formula; symmetry; system; functional; result
WMoCSi; P3m1, No. 156; -; r2SCAN meta-GGA; "basal-plane ρλ 20.88 10⁻¹⁶ Ω m²; out-of-plane (c-axis) ρλ product 11.34 10⁻¹⁶ Ω m²"
Li; Im-3m; -0.8% biaxial strain in the (001) plane; r2SCAN meta-GGA; "basal-plane ρλ 9.679 10⁻¹⁶ Ω m²; out-of-plane (c-axis) ρλ product 9.696 10⁻¹⁶ Ω m²; total energy per atom referenced to zero strain -0.126 meV atom⁻¹; average in-plane normal stress (+ tensile, − compressive) 0.057 GPa"
HfIr3; Pm-3m, No. 221; +2.4% biaxial strain in the (001) plane, other dimensions held; DFT (PBEsol); "basal-plane ρλ 8.454 10⁻¹⁶ Ω m²; out-of-plane (c-axis) ρλ product 7.535 10⁻¹⁶ Ω m²; total energy per atom referenced to zero strain 34.66 meV atom⁻¹; average in-plane normal stress (+ tensile, − compressive) 14.39 GPa"
hcp Ti; -; -; DFT (PBEsol); "basal-plane ρλ 12.36 10⁻¹⁶ Ω m²; out-of-plane (c-axis) ρλ product 9.866 10⁻¹⁶ Ω m²"
3C-Ag; -; -2% biaxial strain in the (001) plane; WC; "basal-plane ρλ 8.441 10⁻¹⁶ Ω m²; out-of-plane (c-axis) ρλ product 8.379 10⁻¹⁶ Ω m²; average in-plane normal stress (+ tensile, − compressive) -1.618 GPa"
fluorite-type AuGa2; -; +3% uniaxial strain along [001], other dimensions held; DFT (PBEsol); "basal-plane ρλ 10.46 10⁻¹⁶ Ω m²; out-of-plane (c-axis) ρλ product 9.803 10⁻¹⁶ Ω m²; total energy per atom referenced to zero strain 5.760 meV atom⁻¹; uniaxial stress (+ tensile, − compressive) 3.147 GPa"
beta-brass (CuZn); Pm-3m; +2% biaxial strain in the (111) plane, other dimensions held; DFT (PBE); "basal-plane ρλ 7.458 10⁻¹⁶ Ω m²; out-of-plane (c-axis) ρλ product 7.448 10⁻¹⁶ Ω m²; total energy per atom referenced to zero strain 8.165 meV atom⁻¹; average in-plane normal stress (+ tensile, − compressive) 4.887 GPa"
LaI; P63/mmc; -; DFT (PBEsol); "basal-plane ρλ 21.95 10⁻¹⁶ Ω m²; out-of-plane (c-axis) ρλ product 43.04 10⁻¹⁶ Ω m²"
NiCuAl; I4mm; -; LAK; "basal-plane ρλ 7.193 10⁻¹⁶ Ω m²; out-of-plane (c-axis) ρλ product 7.741 10⁻¹⁶ Ω m²"
NbC; P-6m2; on the lattice of WC; DFT (PBE); "basal-plane ρλ 6.508 10⁻¹⁶ Ω m²; out-of-plane (c-axis) ρλ product 7.087 10⁻¹⁶ Ω m²"
Pt2Si; I4/mmm; -; DFT-LDA; "basal-plane ρλ 16.78 10⁻¹⁶ Ω m²; out-of-plane (c-axis) ρλ product 6.208 10⁻¹⁶ Ω m²"
Al; Fm-3m; +1.6% biaxial strain in the (111) plane, other dimensions held; DFT-LDA; "basal-plane ρλ 4.856 10⁻¹⁶ Ω m²; out-of-plane (c-axis) ρλ product 5.037 10⁻¹⁶ Ω m²; total energy per atom referenced to zero strain 5.159 meV atom⁻¹; average in-plane normal stress (+ tensile, − compressive) 3.067 GPa"
W2Nb; P-3m1; -; DFT (PBEsol); "basal-plane ρλ 7.814 10⁻¹⁶ Ω m²; out-of-plane (c-axis) ρλ product 7.979 10⁻¹⁶ Ω m²"
Ti2CuAl; I4/mmm, No. 139; -; r2SCAN meta-GGA; "basal-plane ρλ 6.439 10⁻¹⁶ Ω m²; out-of-plane (c-axis) ρλ product 10.05 10⁻¹⁶ Ω m²"
TaVWC2; R3m, No. 160; -; DFT (PBEsol); "basal-plane ρλ 8.903 10⁻¹⁶ Ω m²; out-of-plane (c-axis) ρλ product 6.447 10⁻¹⁶ Ω m²; Poisson's ratio from the Hill-averaged bulk and shear moduli 0.280; longitudinal sound speed in the polycrystalline material 6.275 km/s; polycrystalline transverse sound velocity 3.470 km/s; ΘD (elastic) 513.6 K"
AlB2-type YB2; P6/mmm, No. 191; -1.2% biaxial strain in the (0001) plane; r2SCAN meta-GGA; "basal-plane ρλ 10.60 10⁻¹⁶ Ω m²; out-of-plane (c-axis) ρλ product 14.85 10⁻¹⁶ Ω m²; total energy per atom referenced to zero strain 4.296 meV atom⁻¹; average in-plane normal stress (+ tensile, − compressive) -4.816 GPa"
WMoGe2Si2; P4mm, No. 99; -; r2SCAN meta-GGA; "basal-plane ρλ 63.45 10⁻¹⁶ Ω m²; out-of-plane (c-axis) ρλ product 53.19 10⁻¹⁶ Ω m²; Poisson's ratio from the Hill-averaged bulk and shear moduli 0.162; longitudinal sound speed in the polycrystalline material 6.847 km/s; polycrystalline transverse sound velocity 4.350 km/s; ΘD (elastic) 588.0 K"
WHfC2; P-6m2, No. 187; -; r2SCAN meta-GGA; "basal-plane ρλ 14.69 10⁻¹⁶ Ω m²; out-of-plane (c-axis) ρλ product 7.235 10⁻¹⁶ Ω m²"
PtAu; P4/mmm, No. 123; -; DFT (PBE); "basal-plane ρλ 6.816 10⁻¹⁶ Ω m²; out-of-plane (c-axis) ρλ product 8.842 10⁻¹⁶ Ω m²; Hill-averaged shear modulus GH 35.10 GPa; Young's modulus E in the Hill approximation 99.29 GPa; second-order elastic constant C11 269.9 GPa; second-order elastic constant C12 146.7 GPa"
β-Sn; I41/amd; +3% biaxial strain in the (001) plane; r2SCAN meta-GGA; "basal-plane ρλ 8.149 10⁻¹⁶ Ω m²; out-of-plane (c-axis) ρλ product 9.673 10⁻¹⁶ Ω m²; total energy per atom referenced to zero strain 14.16 meV atom⁻¹; average in-plane normal stress (+ tensile, − compressive) 2.692 GPa"
HfTaN2; P-6m2, No. 187; -; DFT (PBEsol); "basal-plane ρλ 19.12 10⁻¹⁶ Ω m²; out-of-plane (c-axis) ρλ product 7.900 10⁻¹⁶ Ω m²"
MoSi2-type Ti2Pd; -; +1.5% biaxial strain in the (001) plane; r2SCAN meta-GGA; "basal-plane ρλ 10.04 10⁻¹⁶ Ω m²; out-of-plane (c-axis) ρλ product 16.24 10⁻¹⁶ Ω m²; total energy per atom referenced to zero strain 4.363 meV atom⁻¹; average in-plane normal stress (+ tensile, − compressive) 2.967 GPa"
anti-NiAs-type NbN; -; +2% biaxial strain in the (0001) plane; r2SCAN meta-GGA; "basal-plane ρλ 26.06 10⁻¹⁶ Ω m²; out-of-plane (c-axis) ρλ product 17.80 10⁻¹⁶ Ω m²; total energy per atom referenced to zero strain 19.30 meV atom⁻¹; average in-plane normal stress (+ tensile, − compressive) 13.99 GPa"
Ta2GeSi3; P4mm, No. 99; -; DFT (PBEsol); "basal-plane ρλ 12.01 10⁻¹⁶ Ω m²; out-of-plane (c-axis) ρλ product 16.51 10⁻¹⁶ Ω m²; Poisson's ratio from the Hill-averaged bulk and shear moduli 0.196; longitudinal sound speed in the polycrystalline material 6.184 km/s; polycrystalline transverse sound velocity 3.803 km/s; ΘD (elastic) 509.3 K"